{"formula": "Pt3S8V", "sg": "P-3m1", "case": "Pt-site Bi (Bi_Pt) (site 1 of 2), 1/9 substitution", "xc": "HSE06+D3(BJ)", "density of electronic states g(E) within roughly 0.4 eV on either side of the Fermi level [states/eV per atom]": 0.147, "spin polarization P close to the Fermi level [%]": 68.74, "largest local magnetic moment (spin contribution) [μB]": 1.206}
{"formula": "NbMo8", "sg": "I4/mmm", "case": "neutral C interstitial, 27-atom cell", "xc": "rev-vdW-DF2", "density of electronic states g(E) within roughly 0.4 eV on either side of the Fermi level [states/eV per atom]": 0.652}
{"formula": "ordered Sn1.5Si2.5GeC3", "sg": "R3m", "case": "C-site N (N_C) (site 3 of 6), N doping level: 16.7%", "xc": "HSE06 hybrid DFT", "density of electronic states g(E) within roughly 0.4 eV on either side of the Fermi level [states/eV per atom]": 0.192}
{"formula": "Co8Fe3Ru3Ni2", "sg": "Fmm2", "xc": "HSE06 hybrid DFT", "density of electronic states g(E) within roughly 0.4 eV on either side of the Fermi level [states/eV per atom]": 0.378, "spin polarization P close to the Fermi level [%]": -32.81, "largest local magnetic moment (spin contribution) [μB]": 3.202}
{"formula": "DyOs2Si2", "sg": "I4/mmm", "case": "Os-site Fe (Fe_Os), Fe doping level: 25%", "xc": "r2SCAN meta-GGA", "density of electronic states g(E) within roughly 0.4 eV on either side of the Fermi level [states/eV per atom]": 0.874, "spin polarization P close to the Fermi level [%]": -48.60, "total spin moment per cell [μB]": 11.4, "largest local magnetic moment (spin contribution) [μB]": 4.646}
{"formula": "CoGaRhZn", "sg": "F-43m", "case": "Ga-site Hg (Hg_Ga), 1/8 substitution", "xc": "BEEF-vdW", "density of electronic states g(E) within roughly 0.4 eV on either side of the Fermi level [states/eV per atom]": 0.771}
{"formula": "FeSn2Zr6", "sg": "P-62m", "xc": "r2SCAN meta-GGA", "remark": "doubtful: the average over energy may be far from the value at the Fermi level itself, and can even change the other way", "density of electronic states g(E) within roughly 0.4 eV on either side of the Fermi level [states/eV per atom]": 0.968}
{"formula": "MnPRb", "sg": "P4/nmm", "case": "neutral Mn monovacancy (V_Mn), 24-atom simulation cell", "xc": "DFT-LDA", "remark": "doubtful: the run may have ended in a false, metastable or unconverged electronic or spin state", "density of electronic states g(E) within roughly 0.4 eV on either side of the Fermi level [states/eV per atom]": 0.687, "spin polarization P close to the Fermi level [%]": -26.07, "total spin moment per cell [μB]": 11.72, "largest local magnetic moment (spin contribution) [μB]": 2.590}
{"formula": "V5Ga3", "sg": "Fmmm", "case": "neutral Ga vacancy (10-fold site), 32-atom cell", "xc": "DFT-LDA", "density of electronic states g(E) within roughly 0.4 eV on either side of the Fermi level [states/eV per atom]": 0.804}
{"formula": "Hf2NbSb", "sg": "P4/mmm", "case": "Nb-site Ti (Ti_Nb), 1/8 substitution", "xc": "DFT (PBEsol)", "density of electronic states g(E) within roughly 0.4 eV on either side of the Fermi level [states/eV per atom]": 0.715}
{"formula": "Al4CoNi2Pt", "sg": "P4mm", "case": "Co-site Mn (Mn_Co), 1/4 substitution", "xc": "DFT (PBEsol)", "density of electronic states g(E) within roughly 0.4 eV on either side of the Fermi level [states/eV per atom]": 0.466, "spin polarization P close to the Fermi level [%]": 0.76}
{"formula": "CHf6N5", "sg": "P2/m", "xc": "HSE06 hybrid DFT", "density of electronic states g(E) within roughly 0.4 eV on either side of the Fermi level [states/eV per atom]": 0.222}
{"formula": "Nb8Pb", "sg": "I4/mmm", "xc": "AM05", "density of electronic states g(E) within roughly 0.4 eV on either side of the Fermi level [states/eV per atom]": 1.073}
{"formula": "Ag2Au2Sr", "sg": "I4/mmm", "case": "Ag-site Pb (Pb_Ag), 1/10 substitution", "xc": "HSE06 hybrid DFT", "density of electronic states g(E) within roughly 0.4 eV on either side of the Fermi level [states/eV per atom]": 0.321}
{"formula": "Ti2GaC", "sg": "R3m", "case": "N substituting for C, 1 in 7", "xc": "DFT (PBEsol)", "density of electronic states g(E) within roughly 0.4 eV on either side of the Fermi level [states/eV per atom]": 0.406}
{"formula": "BaCu2InS4", "sg": "I-42m", "case": "Ga substituting for In, 1 in 4", "xc": "HSE06 hybrid DFT", "density of electronic states g(E) within roughly 0.4 eV on either side of the Fermi level [states/eV per atom]": 0.286}